Simulation summary

gas-phase ion-pair formation e⁻ + CoMe(CO)3 → Co(CO)3⁺ + CH3⁻ + e⁻ by ωB97M-V//ωB97X-D3(BJ) (remark: not checked against measurements; far from the other functionals; a ground state's spin is unsure) => thermochemical onset at 0 K 8.41 eV
the gas-phase dissociative ionization e⁻ + RhCl2 → RhCl + Cl⁺ + 2 e⁻ by ωB97M-V//ωB97X-D3(BJ) (remark: not checked against measurements) => thermochemical onset at 0 K 16.05 eV
gas-phase dissociative electron attachment e⁻ + NHEt → C2H5⁻ + NH, parent molecule: ethylaminyl radical by PBE0-D3(BJ)//ωB97X-D3(BJ) (remark: not checked against measurements) => thermochemical onset at 0 K 3.73 eV
the gas-phase dissociative electron attachment e⁻ + ZnH(OiPr) → ZnH⁻ + OiPr by PBE0-D3(BJ)//ωB97X-D3(BJ) (remark: not checked against measurements) => thermochemical onset at 0 K 2.82 eV
the gas-phase dissociative electron attachment e⁻ + SnF2(OH) → SnF2 + OH⁻ by ωB97M-V//ωB97X-D3(BJ) (remark: not checked against measurements) => thermochemical onset at 0 K -0.13 eV
appearance of Br⁺ from gaseous SnHBr$_{2}$ under electron impact (co-products: SnHBr + 2 e⁻) by CCSD(T)//ωB97X-D3(BJ) (remark: not checked against measurements) => thermochemical onset at 0 K 13.53 eV
reaction SiH$_{3}$(NH$_{2}$)(g) + e⁻ → SiH$_{3}$⁺(g) + NH$_{2}$⁻(g) + e⁻ by CCSD(T)//ωB97X-D3(BJ) (remark: not checked against measurements) => thermochemical onset at 0 K 11.71 eV
process e⁻ + Sb(NH$_{2}$)$_{2}$ → Sb(NH$_{2}$)⁻ + NH$_{2}$ (DEA, gas phase) by CCSD(T)//ωB97X-D3(BJ) (remark: not checked against measurements) => thermochemical onset at 0 K 1.62 eV
the gas-phase dissociative electron attachment e⁻ + InHEt → InEt + H⁻ by CCSD(T)//ωB97X-D3(BJ) (remark: not checked against measurements) => thermochemical onset at 0 K 0.66 eV
reaction Ga(NH$_{3}$)(g) + e⁻ → Ga(g) + NH$_{3}$⁺(g) + 2e⁻ by PBE0-D3(BJ)//ωB97X-D3(BJ) (remark: not checked against measurements) => thermochemical onset at 0 K 10.42 eV
gas-phase electron-impact dissociative ionization e + SiHCl$_{2}$ → SiHCl⁺ + Cl + 2e by ωB97M-V//ωB97X-D3(BJ) (remark: not checked against measurements) => thermochemical onset at 0 K 12.38 eV
gas-phase ion-pair formation e⁻ + InMe(nBu) → In(nBu)⁺ + CH3⁻ + e⁻ by CCSD(T)//ωB97X-D3(BJ) (remark: not checked against measurements) => thermochemical onset at 0 K 7.94 eV
the gas-phase dissociative electron attachment e⁻ + FeCpH(CO) → FeCp(CO)⁻ + H by r2SCAN-D4//ωB97X-D3(BJ) (remark: not checked against measurements) => thermochemical onset at 0 K 1.53 eV
electron-attachment-induced cleavage of vapor-phase TeCl$_{2}$ into neutral TeCl and the atomic chlorine anion by PBE0-D3(BJ)//ωB97X-D3(BJ) (remark: not checked against measurements) => thermochemical onset at 0 K -0.96 eV
electron ionization of gaseous Co(SiH$_{3}$)(CO) with neutral loss of Co(SiH$_{3}$) to leave CO⁺ and 2 free electrons by ωB97M-V//ωB97X-D3(BJ) (remark: not checked against measurements) => thermochemical onset at 0 K 15.34 eV
electron-induced heterolytic cleavage TeOCl → TeO⁺ + Cl⁻ in the gas phase by r2SCAN-D4//ωB97X-D3(BJ) (remark: not checked against measurements) => thermochemical onset at 0 K 8.51 eV
the gas-phase dissociative electron attachment e⁻ + Si(iBu)Cl2 → Si(iBu)Cl + Cl⁻ by CCSD(T)//ωB97X-D3(BJ) (remark: not checked against measurements) => thermochemical onset at 0 K -0.19 eV
gas-phase dissociative electron attachment e⁻ + PEt → P + C2H5⁻ by B2GP-PLYP-D3(BJ)//ωB97X-D3(BJ) (remark: not checked against measurements) => thermochemical onset at 0 K 2.88 eV
electron-attachment-induced cleavage of vapor-phase BF$_{2}$Cl into neutral BFCl and the atomic fluorine anion by CCSD(T)//ωB97X-D3(BJ) (remark: not checked against measurements) => thermochemical onset at 0 K 3.89 eV
gas-phase DEA pathway of RuCl2(CO)4 with RuCl2(CO)3⁻ as the ionic fragment and CO as the neutral fragment by PBE0-D3(BJ)//ωB97X-D3(BJ) (remark: not checked against measurements) => thermochemical onset at 0 K -1.61 eV
gas-phase ion-pair formation e⁻ + Mo(EtCp)(CO)2(NO) → Mo(EtCp)(CO)(NO)⁻ + CO⁺ + e⁻ by B2GP-PLYP-D3(BJ)//ωB97X-D3(BJ) (remark: not checked against measurements; spin-contaminated) => thermochemical onset at 0 K 15.36 eV
the gas-phase dissociative ionization e⁻ + Nb(NtBu)Br3 → Nb(NtBu)Br2⁺ + Br + 2 e⁻ by B2GP-PLYP-D3(BJ)//ωB97X-D3(BJ) (remark: not checked against measurements) => thermochemical onset at 0 K 11.40 eV
gas-phase dissociative ionization e⁻ + CH2SiMe3 → CH3Si(CH)(CH3)2 + H⁺ + 2 e⁻, parent molecule: trimethylsilylmethyl radical by PBE0-D3(BJ)//ωB97X-D3(BJ) (remark: not checked against measurements) => thermochemical onset at 0 K 17.93 eV
gas-phase dissociative electron attachment e⁻ + Ge(allyl)Cl3 → Ge(allyl)Cl2 + Cl⁻ by r2SCAN-D4//ωB97X-D3(BJ) (remark: not checked against measurements) => thermochemical onset at 0 K 0.27 eV
gas-phase dissociative electron attachment e⁻ + Ga(NEt2)3 → Ga(NEt2)2 + NEt2⁻ by PBE0-D3(BJ)//ωB97X-D3(BJ) (remark: not checked against measurements) => thermochemical onset at 0 K 2.40 eV
gas-phase dissociative ionization e⁻ + MoCl5(SMe) → MoCl4(SMe)⁺ (rearranged) + Cl + 2 e⁻ by PBE0-D3(BJ)//ωB97X-D3(BJ) (remark: not checked against measurements) => thermochemical onset at 0 K 9.74 eV
electron-attachment-induced cleavage of vapor-phase HfCl(OH)$_{2}$ into neutral Hf(OH)$_{2}$ and the atomic chlorine anion by r2SCAN-D4//ωB97X-D3(BJ) (remark: not checked against measurements) => thermochemical onset at 0 K 2.08 eV
gas-phase dissociative electron attachment e⁻ + Si(OtBu) → Si + OtBu⁻ by CCSD(T)//ωB97X-D3(BJ) (remark: not checked against measurements) => thermochemical onset at 0 K 2.74 eV
Mg(O$_{2}$CH)(g) + e⁻ → Mg(g) + O$_{2}$CH⁻(g) by PBE0-D3(BJ)//ωB97X-D3(BJ) (remark: not checked against measurements) => thermochemical onset at 0 K 0.29 eV
the gas-phase dissociative ionization e⁻ + SnFCl2 → SnCl2⁺ + F + 2 e⁻ by B2GP-PLYP-D3(BJ)//ωB97X-D3(BJ) (remark: not checked against measurements) => thermochemical onset at 0 K 12.74 eV
electron ionization of gaseous Al(SH)$_{2}$ with neutral loss of Al(SH) to leave SH⁺ and 2 free electrons by r2SCAN-D4//ωB97X-D3(BJ) (remark: not checked against measurements) => thermochemical onset at 0 K 12.94 eV
the gas-phase ion-pair formation e⁻ + AsH2(OtBu) → AsH2⁻ + OtBu⁺ (rearranged) + e⁻ by B2GP-PLYP-D3(BJ)//ωB97X-D3(BJ) (remark: not checked against measurements) => thermochemical onset at 0 K 7.54 eV